Crystal; Case; Theory; Remark; Quadrupole coupling C_Q of ⁶⁷Zn [MHz]; Field-gradient asymmetry η
InGaZnO₄ in a low-density amorphous state at 4.75 g/cm³; "Zn atom (bonded to 4 O; 2.34 Å from the defect) at interstitial H (charge -1; as a hydroxyl; nearest metals Zn at 2.3 Å, In at 2.6 Å, In at 2.7 Å, In at 2.8 Å and Ga at 2.9 Å)"; r²SCAN; "such values missed their lab check; a learned potential made the glass; metals trap two of the electrons, and in HSE06 such forms are almost never as stable as charge +1; includes a lasting rearrangement of the glass"; 23.4; 0.43